DFT results

| Formula | Symmetry | System | Functional | Remark | ⁹¹Zr anisotropic hyperfine coupling constant b (A∥ = a + 2b) [MHz] |
|---|---|---|---|---|---|
| m-ZrO2 | - | tin-for-zirconium substitution, charge -1, spin 1/2, about C1 symmetry, nucleus: Zr with 7 O at 2.07 to 2.27 Å, 3.52 Å from the atom with the most spin | DD-PBE0 on HSE06 geometries | this charge is never the stable one; the isotropic part lacks core polarization | 0.34 |
| ordered Hf0.5Zr0.5O2 | Pc | fluorine–fluorine complex (F_O–F_O), polar orthorhombic phase, Hf and Zr in alternate (001) planes, charge +1, spin 1/2, on the O site with 1 Hf and 2 Zr at a mean 2.11 Å and the O site with 2 Hf and 1 Zr at a mean 2.11 Å, about C1 symmetry, nucleus: Zr with 7 O at 2.06 to 2.26 Å, 3.42 Å from the atom with the most spin | r2SCAN on HSE06 geometries | hardly checked against measurements for such a metal; this charge is never the stable one; the orbital term is left out, and may be large; the isotropic part lacks core polarization; in a test radical the isotropic part was over 25% off the all-electron value | 1.32 |